Computed values

DFT-r2SCAN gives Sr2Au3Pb (R-3m) (on the lattice of Sr2Au3Ge) (remark: doubtful) a DOS near E<sub>F</sub> (about ±0.2 eV) of 0.373 states/eV per atom.
DFT-PBEsol gives Au<sub>5</sub>Ni (P4/mmm, tetragonal) a DOS near E<sub>F</sub> (about ±0.2 eV) of 0.457 states/eV per atom, a G<sub>H</sub> of 30.70 GPa, a Young's modulus (Voigt–Reuss–Hill average) of 87.15 GPa, a C11 of 213.3 GPa, a C12 of 156.0 GPa and a C13 of 172.7 GPa.
HISS gives BaPdGe<sub>3</sub> (I4mm, tetragonal) (-3% uniaxial strain along [110]) a DOS near E<sub>F</sub> (about ±0.2 eV) of 0.301 states/eV per atom, an energy difference ΔE with respect to the unstrained lattice of 7.007 meV atom⁻¹ and a σ<sub>uniaxial</sub> (tensile > 0) of -3.348 GPa.
r²SCAN+SOC predicts that ZrTaSi<sub>2</sub> (P2<sub>1</sub>/m, monoclinic) has a DOS near E<sub>F</sub> (about ±0.2 eV) of 0.410 states/eV per atom.
DFT-r2SCAN gives InAu2Sb (R-3m) (+0.8% uniaxial strain along [1-100]) a DOS near E<sub>F</sub> (about ±0.2 eV) of 0.433 states/eV per atom, a mean magnitude of the group velocity on the Fermi surface of 11.15 10⁵ m/s, an energy difference ΔE with respect to the unstrained lattice of 0.100 meV atom⁻¹ and a σ<sub>uniaxial</sub> (tensile > 0) of 0.222 GPa.
PBEsol+SOC gives InB<sub>3</sub>As<sub>4</sub> (R3m, rhombohedral) (at 10 GPa) a DOS near E<sub>F</sub> (about ±0.2 eV) of 0.201 states/eV per atom.
r²SCAN+rVV10 gives B19 TiAu (remark: doubtful: the average over energy may be far from the value at the Fermi level itself, and can even change the other way) a DOS near E<sub>F</sub> (about ±0.2 eV) of 0.732 states/eV per atom.
DFT-PBEsol gives ZnCd<sub>2</sub> (Fm-3m, cubic) (remark: doubtful) a DOS near E<sub>F</sub> (about ±0.2 eV) of 0.341 states/eV per atom and a mean magnitude of the group velocity on the Fermi surface of 13.11 10⁵ m/s.
DFT-HSE06 predicts that TaTiGe<sub>2</sub> (P2/m, monoclinic) has a DOS near E<sub>F</sub> (about ±0.2 eV) of 0.391 states/eV per atom and a mean magnitude of the group velocity on the Fermi surface of 5.389 10⁵ m/s.
DFT-PBEsol predicts that NbAu2Zn3 (P4/mmm) has a DOS near E<sub>F</sub> (about ±0.2 eV) of 0.390 states/eV per atom, a direction-averaged ω<sub>p</sub> of 6.130 eV, an intraband plasma energy for polarisation parallel to the basal plane of 6.295 eV, a Drude ħω_p (c-axis component) of 5.788 eV, a bulk resistivity × MFP, directional mean of 10.22 10⁻¹⁶ Ω m² and a ρλ perpendicular to the c-axis of 9.920 10⁻¹⁶ Ω m².
DFT-HSE06 predicts that Ca<sub>2</sub>N<sub>2</sub>Cl (C2/c, monoclinic) (remark: doubtful: a missing or small moment may come from starting with too little spin, or none) has a DOS near E<sub>F</sub> (about ±0.2 eV) of 0.126 states/eV per atom.
PBEsol+SOC gives Zr<sub>2</sub>As (I4/mmm, tetragonal) (+1% uniaxial strain along [001]) a DOS near E<sub>F</sub> (about ±0.2 eV) of 0.618 states/eV per atom.
DFT-HSE06 predicts that RuCd<sub>2</sub> (P4/mmm, tetragonal) (remark: doubtful: the cells may be in different spin or electronic states, so their differences needn't come from the stated change) has a DOS near E<sub>F</sub> (about ±0.2 eV) of 0.441 states/eV per atom.
GAM gives MgPd<sub>3</sub>Pt<sub>2</sub> (P-3m1, trigonal) a DOS near E<sub>F</sub> (about ±0.2 eV) of 1.052 states/eV per atom, a G<sub>H</sub> of 32.19 GPa, a Young's modulus (Voigt–Reuss–Hill average) of 89.26 GPa, a C11 of 232.1 GPa, a C12 of 104.2 GPa and a C13 of 57.02 GPa.
HSE12 predicts that BaPt2Al2 (I4/mmm) (on the lattice of BaPt2Zn2) has a DOS near E<sub>F</sub> (about ±0.2 eV) of 0.429 states/eV per atom.
DFT-PBEsol gives NbVInC (P-3m1, trigonal) a DOS near E<sub>F</sub> (about ±0.2 eV) of 0.632 states/eV per atom, a G<sub>H</sub> of 100.4 GPa, a Young's modulus (Voigt–Reuss–Hill average) of 249.0 GPa, a C11 of 284.3 GPa, a C12 of 68.71 GPa and a C13 of 114.6 GPa.
BEEF-vdW gives Hf2V2C3N (Pmmm) (on the lattice of Hf2Ta2C3N) a DOS near E<sub>F</sub> (about ±0.2 eV) of 0.445 states/eV per atom.
mTASK gives La<sub>3</sub>AlO (Pm-3m, cubic) (on the lattice of La3SnO) (remark: doubtful) a DOS near E<sub>F</sub> (about ±0.2 eV) of 0.534 states/eV per atom.
DFT-r2SCAN predicts that Ga<sub>3</sub>BNAs<sub>3</sub> (Cm, monoclinic) has a DOS near E<sub>F</sub> (about ±0.2 eV) of 0.055 states/eV per atom.
DFT (LDA) gives Pt<sub>3</sub>Au<sub>2</sub> (P-3m1, trigonal) (+3% biaxial strain in the (11-20) plane, other dimensions held) a DOS near E<sub>F</sub> (about ±0.2 eV) of 1.036 states/eV per atom.
DFT-PBEsol gives Pd<sub>5</sub>Sn (C2/m, monoclinic) (-1.5% biaxial strain in the (010) plane) a DOS near E<sub>F</sub> (about ±0.2 eV) of 0.658 states/eV per atom, an energy difference ΔE with respect to the unstrained lattice of 3.979 meV atom⁻¹ and a direction-averaged in-plane stress σ<sub>ip</sub> (positive for tension) of -3.105 GPa.
DFT (LDA) gives Ba<sub>2</sub>HgGe (Fm-3m, cubic) (on the lattice of Sr2HgGe) a DOS near E<sub>F</sub> (about ±0.2 eV) of 0.163 states/eV per atom and a mean magnitude of the group velocity on the Fermi surface of 4.120 10⁵ m/s.
DFT-HSE06 predicts that CoCuSn<sub>4</sub> (P4/mmm, tetragonal) has a DOS near E<sub>F</sub> (about ±0.2 eV) of 0.325 states/eV per atom.
DFT-r2SCAN predicts that CaNiRuSi<sub>2</sub> (I-4m2, tetragonal) has a DOS near E<sub>F</sub> (about ±0.2 eV) of 0.338 states/eV per atom.